Calculated properties

Q: What does HSE06-D3(BJ)//r²SCAN+rVV10 give for Si(NCO)4 adsorbed on a full inhibitor layer of (dimethylamino)trimethylsilane (bound by SiMe3(NMe2) + H* → SiC3H9* + C2H7N; 2.8 per nm²) on amorphous SiO2 surface bearing 4.1 OH groups per nm² (1.45 nm² periodic slab model) (remark: not checked against measurements; one patch of a glass that a learned potential made; the slab has a lower form)?
A: The adsorption energy for molecular (undissociated) adsorption, negative if favourable is -0.77 eV.

Q: What does HSE06-D3(BJ)//r²SCAN+rVV10 give for HfCl4 adsorbed on a full inhibitor layer of acetylacetone (enol) (bound by Hacac + OH* → C5H7O2* + H2O; 2.8 per nm²), less one molecule per cell, on Co native oxide surface model: wurtzite CoO(0001), 5.7 OH/nm², all bridging (1.40 nm² periodic slab model) (remark: not checked against measurements; includes a rearrangement of the surface)?
A: The adsorption energy for molecular (undissociated) adsorption, negative if favourable is -3.73 eV.

Q: What does r²SCAN+rVV10 give for HfCl4 adsorbed on a full inhibitor layer of phenol (bound by phenol → C6H5O* + ½ H2; 4.7 per nm²), less one molecule per cell, on bare Cu(111) (1.48 nm² cell) (remark: not checked against measurements; the inhibitors move aside, over an unknown barrier)?
A: The adsorption energy for molecular (undissociated) adsorption, negative if favourable is -0.96 eV.

Q: What does r²SCAN+rVV10 give for bis(cyclopentadienyl)ruthenium adsorbed on Al2O3 (amorphous, bare surface) (1.11 nm² periodic slab model) (remark: includes a rearrangement of the surface; one patch of a glass that a learned potential made)?
A: The adsorption energy for molecular (undissociated) adsorption, negative if favourable is -1.21 eV.

Q: What does r²SCAN+rVV10 give for Mo(CO)6 adsorbed on a full inhibitor layer of isopropanol (bound by iPrOH → C3H7O* + ½ H2; 5.0 per nm²), less one molecule per cell, on bare TiN(100) slab (1.78 nm² periodic slab model) (remark: not checked against measurements)?
A: The adsorption energy for molecular (undissociated) adsorption, negative if favourable is -0.42 eV.

Task: estimate the optB88-vdW//r²SCAN+rVV10 result for tetrakis(ethylmethylamido)hafnium adsorbed on a-Si3N4 with 4.3 F/nm² and 4.3 NH/nm² (1.16 nm² periodic slab model) (remark: not checked against measurements; crowded by its periodic images; one patch of a glass that a learned potential made; the slab has a lower form).
Answer: adsorption energy for molecular (undissociated) adsorption, negative if favourable -1.53 eV

Q: What does r²SCAN+rVV10 give for MoO2Cl2 adsorbed on a full inhibitor layer of 1,3-diisopropylimidazol-2-ylidene (bound by IiPr → C9H15N2* + ½ H2; 2.0 per nm²) on pristine Mo(110) (1.54 nm² periodic slab model) (remark: not checked against measurements; the adsorbed precursor is ionized, so this holds only at about one per cell; the reference layer relaxed to a lower form)?
A: The adsorption energy for molecular (undissociated) adsorption, negative if favourable is -1.46 eV.

Task: estimate the ωB97M-V//r²SCAN+rVV10 result for HfCl4 adsorbed on a full inhibitor layer of aniline (bound by aniline + OH* → C6H6N* + H2O; 4.6 per nm²) on surface-hydroxylated (-111)-oriented monoclinic HfO2 carrying 2.3 terminally bound and 2.3 bridged OH per nm² (1.31 nm² periodic slab model) (remark: not checked against measurements).
Answer: adsorption energy for molecular (undissociated) adsorption, negative if favourable -0.44 eV

Task: estimate the optB88-vdW//r²SCAN+rVV10 result for H2O adsorbed on a full inhibitor layer of 3-hexyne (bound by hexyne + H* → C6H11*; 2.7 per nm²) on native oxide of molybdenum, modeled as amorphous MoO3 with 4.1 OH per nm² (1.46 nm² periodic slab model) (remark: r2SCAN+rVV10 missed its lab check on layers' densities and losses; one patch of a glass that a learned potential made).
Answer: adsorption energy for molecular (undissociated) adsorption, negative if favourable -0.91 eV

Q: What does r²SCAN+rVV10 give for tetrakis(ethylmethylamido)hafnium adsorbed on a full inhibitor layer of aniline (bound by aniline → C6H6N* + ½ H2; 2.7 per nm²) on pristine W(110) (1.48 nm² periodic slab model) (remark: not checked against measurements)?
A: The adsorption energy for molecular (undissociated) adsorption, negative if favourable is -1.03 eV.

Task: estimate the RPBE//r²SCAN+rVV10 result for tetrakis(dimethylamido)hafnium adsorbed on pristine Ru(10-10) (0.92 nm² periodic slab model) (remark: not checked against measurements; crowded by its periodic images; its electronic state is in doubt; r2SCAN+rVV10's magnetism here may be an artefact).
Answer: adsorption energy for molecular (undissociated) adsorption, negative if favourable -0.67 eV

Task: estimate the optB88-vdW//r²SCAN+rVV10 result for tetrakis(dimethylamido)hafnium adsorbed on a full inhibitor layer of butanethiol (bound by BuSH → C4H9S* + H*; 3.6 per nm²), less one molecule per cell, on bare CoSi2(111), ending in a Si-Co-Si trilayer (1.10 nm² cell) (remark: not checked against measurements).
Answer: adsorption energy for molecular (undissociated) adsorption, negative if favourable -1.39 eV

Task: estimate the r²SCAN+rVV10 result for dicarbonyl(cyclopentadienyl)cobalt adsorbed on a full inhibitor layer of aniline (bound by aniline → C6H6N* + ½ H2; 2.0 per nm²), less one molecule per cell, on pristine Co(0001) (1.47 nm² periodic slab model) (remark: not checked against measurements).
Answer: adsorption energy for molecular (undissociated) adsorption, negative if favourable -2.73 eV